We ran Boltzmann equation in PET-MAD, on a structure that the potential relaxed and DFT didn't on AlAsSeZn (space group R3m, #160) (temperature: 300, grain: 20) and found that its κ$_l$,avg (grain size 20 nm, 300 K, MLIP-BTE) is 4.37 W m⁻¹ K⁻¹. We ran Boltzmann equation in PET-OMat, on a structure that the potential relaxed and DFT didn't on nickel metasilicate (space group R$\bar{3}$, #148) (temperature: 300, grain: 20) and found that its κ$_l$,avg (grain size 20 nm, 300 K, MLIP-BTE) is 6.78 W m⁻¹ K⁻¹. When ordered Ga$_{0.25}$Al$_{0.75}$N (space group P$\bar{4}$m2, #115) (temperature: 300, grain: 20) is calculated with Boltzmann equation in PET-MAD, on a structure that the potential relaxed and DFT didn't, the κ$_l$,avg (grain size 20 nm, 300 K, MLIP-BTE) is 19.12 W m⁻¹ K⁻¹. We ran Boltzmann equation in PET-MAD, on a structure that the potential relaxed and DFT didn't on Ca$_3$Mg$_2$P$_2$S$_2$ (space group R$\bar{3}$m, #166) (temperature: 300, grain: 20) and found that its κ$_l$,avg (grain size 20 nm, 300 K, MLIP-BTE) is 3.61 W m⁻¹ K⁻¹. We ran Boltzmann equation in PET-MAD, on a structure that the potential relaxed and DFT didn't on beryllium orthosilicate (space group R$\bar{3}$, #148) (temperature: 300, grain: 20) and found that its κ$_l$,avg (grain size 20 nm, 300 K, MLIP-BTE) is 10.69 W m⁻¹ K⁻¹. When aluminium orthoborate (space group P6$_3$22, #182) (temperature: 300, grain: 20) is calculated with Boltzmann equation in PET-MAD, on a structure that the potential relaxed and DFT didn't, the κ$_l$,avg (grain size 20 nm, 300 K, MLIP-BTE) is 11.35 W m⁻¹ K⁻¹. When MgO$_8$Sb$_2$Ti (space group P2, #3) (temperature: 300, grain: 20) is calculated with Boltzmann equation in PET-MAD, on a structure that the potential relaxed and DFT didn't, the κ$_l$,avg (grain size 20 nm, 300 K, MLIP-BTE) is 4.02 W m⁻¹ K⁻¹. We ran Boltzmann equation in PET-MAD, on a structure that the potential relaxed and DFT didn't on ScGaO3 (space group C2/m) (temperature: 300, grain: 20) and found that its κ$_l$,avg (grain size 20 nm, 300 K, MLIP-BTE) is 6.98 W m⁻¹ K⁻¹. When phosphoric anhydride (space group Fdd2, #43) (temperature: 300, grain: 20) is calculated with Boltzmann equation in PET-MAD, on a structure that the potential relaxed and DFT didn't, the κ$_l$,avg (grain size 20 nm, 300 K, MLIP-BTE) is 2.11 W m⁻¹ K⁻¹. When GePtS (space group Pca2$_1$, #29) (temperature: 300, grain: 20) is calculated with Boltzmann equation in PET-MAD, on a structure that the potential relaxed and DFT didn't, the κ$_l$,avg (grain size 20 nm, 300 K, MLIP-BTE) is 4.15 W m⁻¹ K⁻¹. We ran Boltzmann equation in PET-MAD, on a structure that the potential relaxed and DFT didn't on BeAl2S4 (space group Fd-3m) (temperature: 300, grain: 20) and found that its κ$_l$,avg (grain size 20 nm, 300 K, MLIP-BTE) is 4.95 W m⁻¹ K⁻¹. We ran Boltzmann equation in PET-MAD, on a structure that the potential relaxed and DFT didn't on rhombohedral aluminium trifluoride (temperature: 300, grain: 20) and found that its κ$_l$,avg (grain size 20 nm, 300 K, MLIP-BTE) is 11.26 W m⁻¹ K⁻¹. We ran Boltzmann equation in PET-MAD, on a structure that the potential relaxed and DFT didn't on sapphire (aluminum(III) oxide) (temperature: 300, grain: 20) and found that its κ$_l$,avg (grain size 20 nm, 300 K, MLIP-BTE) is 12.04 W m⁻¹ K⁻¹. We ran Boltzmann equation in PET-MAD, on a structure that the potential relaxed and DFT didn't on Be$_2$O$_4$Ti (space group Cmmm, #65) (temperature: 300, grain: 20) and found that its κ$_l$,avg (grain size 20 nm, 300 K, MLIP-BTE) is 8.90 W m⁻¹ K⁻¹. When ordered Mg$_{0.5}$Zn$_{0.5}$O (space group P$\bar{4}$m2, #115) (temperature: 300, grain: 20) is calculated with Boltzmann equation in PET-MAD, on a structure that the potential relaxed and DFT didn't, the κ$_l$,avg (grain size 20 nm, 300 K, MLIP-BTE) is 11.13 W m⁻¹ K⁻¹.